{"compound": "amorphous Al2O3 with 7.2 OH per nm²", "system": "GeH4 adsorbed, 1.11 nm² cell, gas at 10 Pa", "method": "transition-state theory on ωB97M-V//r2SCAN+rVV10", "remark": "not checked against measurements; includes a surface proton's move; one patch of a glass that a learned potential made; the slab has a lower form", "log₁₀ of the equilibrium fractional surface coverage of the undissociated molecule at 250 °C, reactions excluded": -6.7}
{"compound": "a-SiO2 slab with 4.1 surface OH per nm²", "system": "Mo(CO)6 adsorbed on a full inhibitor layer of (dimethylamino)trimethylsilane (bound by SiMe3(NMe2) + H* → SiC3H9* + C2H7N; 2.8 per nm²), 1.45 nm² periodic slab, gas held at 10 Pa", "method": "transition-state theory on optB88-vdW//r2SCAN+rVV10", "remark": "not checked against measurements; one patch of a glass that a learned potential made; the slab has a lower form; with estimated vibrations", "log₁₀ of the equilibrium fractional surface coverage of the undissociated molecule at 250 °C, reactions excluded": -6.3}
{"compound": "bare (111) face of copper", "system": "tricarbonyl(2,3-dimethylbutadiene)ruthenium adsorbed on a full inhibitor layer of aniline (bound by aniline → C6H6N* + ½ H2; 5.4 per nm²), 1.48 nm² periodic slab, gas held at 10 Pa", "method": "transition-state theory on r2SCAN+rVV10", "remark": "not checked against measurements; with estimated vibrations", "log₁₀ of the equilibrium fractional surface coverage of the undissociated molecule at 250 °C, reactions excluded": -10.8}
{"compound": "bare (110) face of tungsten", "system": "MoF6 adsorbed on a full inhibitor layer of bis(dimethylamino)dimethylsilane (bound by SiMe2(NMe2)2 → SiC4H12N* + C2H6N*; 1.3 per nm²), less one molecule per cell,, 1.48 nm² periodic slab, gas held at 10 Pa", "method": "transition-state theory on optB88-vdW//r2SCAN+rVV10", "remark": "not checked against measurements; with estimated vibrations", "log₁₀ of the equilibrium fractional surface coverage of the undissociated molecule at 400 °C, reactions excluded": 0.0}
{"compound": "TiN(111), with a full layer of O in the places of the next N, and H on one O in three", "system": "tetrakis(dimethylamido)zirconium adsorbed, 0.93 nm² cell, gas at 10 Pa", "method": "transition-state theory on optB88-vdW//r2SCAN+rVV10", "remark": "not checked against measurements; a lower, reacted state exists", "log₁₀ of the equilibrium fractional surface coverage of the undissociated molecule at 250 °C, reactions excluded": -7.6}
{"compound": "bare Ru(0001)", "system": "tetrakis(tert-butoxo)hafnium adsorbed on a full inhibitor layer of (dimethylamino)trimethylsilane (bound by SiMe3(NMe2) → SiC5H14N* + ½ H2; 1.9 per nm²), 1.57 nm² cell, gas at 10 Pa", "method": "transition-state theory on rev-vdW-DF2//r2SCAN+rVV10", "remark": "not checked against measurements; with estimated vibrations", "log₁₀ of the equilibrium fractional surface coverage of the undissociated molecule at 250 °C, reactions excluded": -16.7}
{"compound": "amorphous Ta2O5 with 4.7 OH per nm²", "system": "bis(cyclopentadienyl)dimethylhafnium adsorbed, 1.27 nm² cell, gas at 10 Pa", "method": "transition-state theory on ωB97M-V//r2SCAN+rVV10", "remark": "not checked against measurements; one patch of a glass that a learned potential made; the slab has a lower form", "log₁₀ of the equilibrium fractional surface coverage of the undissociated molecule at 250 °C, reactions excluded": -1.7}
{"compound": "hydroxylated m-ZrO2(-111) with 4.5 bridging OH/nm²", "system": "tricarbonyl(trimethylenemethane)ruthenium adsorbed on a full inhibitor layer of trimethoxy(propyl)silane (bound by Si(nPr)(OMe)3 + H* → SiC5H13O2* + CH4O; 2.3 per nm²), 1.33 nm² periodic slab, gas held at 10 Pa", "method": "transition-state theory on rev-vdW-DF2//r2SCAN+rVV10", "remark": "not checked against measurements; with estimated vibrations", "log₁₀ of the equilibrium fractional surface coverage of the undissociated molecule at 250 °C, reactions excluded": -10.7}
{"compound": "a-HfO2 slab with 6.7 surface OH per nm²", "system": "bis(cyclopentadienyl)dimethylhafnium adsorbed, 1.19 nm² periodic slab, gas held at 10 Pa", "method": "transition-state theory on HSE06-D3(BJ)//r2SCAN+rVV10", "remark": "not checked against measurements; one patch of a glass that a learned potential made", "log₁₀ of the equilibrium fractional surface coverage of the undissociated molecule at 250 °C, reactions excluded": -0.4}
{"compound": "OH/NH-covered β-Si3N4(0001), with 6.0 OH nm⁻² and 6.0 NH nm⁻²", "system": "bis(tert-butylimido)bis(dimethylamido)molybdenum adsorbed, 1.50 nm² periodic slab, gas held at 10 Pa", "method": "transition-state theory on HSE06-D3(BJ)//r2SCAN+rVV10", "remark": "not checked against measurements; the slab has a lower form", "log₁₀ of the equilibrium fractional surface coverage of the undissociated molecule at 250 °C, reactions excluded": -5.6}
{"compound": "bare Mo(110)", "system": "Mo(CO)6 adsorbed on a full inhibitor layer of benzenethiol (bound by PhSH → C6H5* + S* + ½ H2; 2.0 per nm²), 1.54 nm² cell, gas at 10 Pa", "method": "transition-state theory on optB88-vdW//r2SCAN+rVV10", "remark": "not checked against measurements; with estimated vibrations", "log₁₀ of the equilibrium fractional surface coverage of the undissociated molecule at 250 °C, reactions excluded": -7.7}
{"compound": "Cu2O(100) with 5.6 bridging OH per 100 Å² (model for the native oxide on copper)", "system": "bis(ethylcyclopentadienyl)ruthenium adsorbed on a full inhibitor layer of aniline (bound by aniline + OH* → C6H6N* + H2O; 4.2 per nm²), 1.43 nm² periodic slab, gas held at 10 Pa", "method": "transition-state theory on r2SCAN+rVV10", "remark": "not checked against measurements; with estimated vibrations", "log₁₀ of the equilibrium fractional surface coverage of the undissociated molecule at 250 °C, reactions excluded": -8.4}